MACE-MPA-0 (machine-learned potential) predicts that Ca3CrO6 in R3 has an elastic constant C44 of 24.13 GPa, a Poisson's ratio (Hill average) of 0.349, a longitudinal speed of sound in a polycrystal of 5.764 km/s, a transverse speed of sound in a polycrystal of 2.777 km/s and an elastic Debye temperature of 394.7 K.
PET-OMat-S (machine-learned potential) predicts that A-type Y2O3 in P-3m1 has an elastic constant C44 of 73.17 GPa, a Poisson's ratio (Hill average) of 0.369, a longitudinal speed of sound in a polycrystal of 5.987 km/s, a transverse speed of sound in a polycrystal of 2.727 km/s and an elastic Debye temperature of 382.0 K. Measurements on Y2O3 (Ia-3) find a Poisson's ratio of 0.3. Measurements on Y2O3 (cubic, Ia-3) find a longitudinal speed of sound of 6.66 km/s (polycrystal, 298 K, resonance), a transverse speed of sound of 3.609 km/s (polycrystal, 298 K, resonance) and a Debye temperature of 465 K (single crystal).
PET-OMat-S (machine-learned potential) gives MnBeZn2S4 in I-42m an elastic constant C44 of 44.04 GPa, a Poisson's ratio (Hill average) of 0.298, a longitudinal speed of sound in a polycrystal of 5.692 km/s, a transverse speed of sound in a polycrystal of 3.052 km/s and an elastic Debye temperature of 380.9 K.
PET-OMat-S (machine-learned potential) predicts that Au15AgSn4 in P4/mmm (on the lattice of Pd15AgSn4) has an elastic constant C44 of 28.60 GPa, a Poisson's ratio (Hill average) of 0.454, a longitudinal speed of sound in a polycrystal of 3.912 km/s, a transverse speed of sound in a polycrystal of 1.141 km/s and an elastic Debye temperature of 152.6 K.
PET-OMAD-S+D3(BJ) (machine-learned potential) gives YOBr in R-3m an elastic constant C44 of 12.57 GPa and a Poisson's ratio (Hill average) of 0.296.
MACE-MPA-0 (machine-learned potential) gives TiAg5 in P4/mmm an elastic constant C44 of 42.71 GPa, a Poisson's ratio (Hill average) of 0.365, a longitudinal speed of sound in a polycrystal of 3.642 km/s, a transverse speed of sound in a polycrystal of 1.679 km/s and an elastic Debye temperature of 215.6 K.
PET-OMat-S (machine-learned potential) predicts that ZrPd8 in I4/mmm has an elastic constant C44 of 80.08 GPa, a Poisson's ratio (Hill average) of 0.346, a longitudinal speed of sound in a polycrystal of 4.612 km/s, a transverse speed of sound in a polycrystal of 2.236 km/s and an elastic Debye temperature of 298.2 K.
MACE-MPA-0 (machine-learned potential) gives WRu5 in P-62m an elastic constant C44 of 150.1 GPa, a Poisson's ratio (Hill average) of 0.294, a longitudinal speed of sound in a polycrystal of 6.717 km/s, a transverse speed of sound in a polycrystal of 3.627 km/s and an elastic Debye temperature of 495.8 K.
MACE-MPA-0 (machine-learned potential) predicts that Ba3HfSnO7 in I4mm has an elastic constant C44 of 53.16 GPa, a Poisson's ratio (Hill average) of 0.270, a longitudinal speed of sound in a polycrystal of 5.363 km/s, a transverse speed of sound in a polycrystal of 3.010 km/s and an elastic Debye temperature of 394.9 K.
MACE-MPA-0 (machine-learned potential) gives Ti4CoPt in P4/mmm an elastic constant C44 of 61.83 GPa, a Poisson's ratio (Hill average) of 0.369, a longitudinal speed of sound in a polycrystal of 5.429 km/s, a transverse speed of sound in a polycrystal of 2.472 km/s and an elastic Debye temperature of 335.2 K.
EAM (force field) gives MgTa3Fe8 in R3m an elastic constant C44 of 85.47 GPa, a Poisson's ratio (Hill average) of 0.305, a longitudinal speed of sound in a polycrystal of 5.539 km/s, a transverse speed of sound in a polycrystal of 2.932 km/s and an elastic Debye temperature of 410.3 K.
SevenNet-0 (machine-learned potential) predicts that In3Ga3N5As in P3m1 has an elastic constant C44 of 29.79 GPa, a Poisson's ratio (Hill average) of 0.330, a Vickers hardness (empirical estimate) of 4.918 GPa, a longitudinal speed of sound in a polycrystal of 4.579 km/s, a transverse speed of sound in a polycrystal of 2.308 km/s and an elastic Debye temperature of 307.0 K.